transition-state theory on r2SCAN+rVV10 run on TiN(111), with a full layer of O in the places of the next N, and H on one O in three, carrying the product of O-H* + MoOCl4 → O-MoOCl3* + HCl, H2 adsorbed, 0.93 nm² cell, gas at 10 Pa (remark: not checked against measurements; the precursor's own reaction is doubtful) finished: log10 of the equilibrium fractional coverage by the intact molecule, ignoring reactions (250 °C) = -7.6
transition-state theory on r2SCAN+rVV10 run on clean Cu(111), reaction Hf(NMe2)4 → Hf(NMe2)3* + NMe2* (Hf(NMe2)4 = tetrakis(dimethylamido)hafnium) at a full inhibitor layer of 1,3-diisopropylimidazol-2-ylidene (bound by IiPr → IiPr*; 1.3 per nm²), cell footprint 1.48 nm², gas pressure set to 10 Pa (remark: not checked against measurements; an unconfirmed saddle; the inhibitors move aside, over an unknown barrier; the product can fall back, so it assumes a further step that takes 1 s; with estimated vibrations) finished: log10 of the net rate per site in s⁻¹, ignoring competing reactions (150 °C) = -26.8, log10 of the net rate per site in s⁻¹, ignoring competing reactions (250 °C) = -25.2, log10 of the net rate per site in s⁻¹, ignoring competing reactions (350 °C) = -24.1